Calculated properties

[PBEsol] TiNbC₂ (R-3m), Mo incorporated on the Nb sublattice (Mo_Nb), 1 in 7: density of electronic states g(E) within roughly 0.4 eV on either side of the Fermi level = 0.329 states/eV per atom